{"formula": "HfSnSeS3", "case": "atomically thin sheet", "xc": "PET-OMat-S (machine-learned potential)", "remark": "doubtful: the cell and its end members may not have kept one structure", "alloy formation energy referenced to the corresponding Sn2SeS3 and Hf2SeS3 sheets [meV per atom]": 58.19}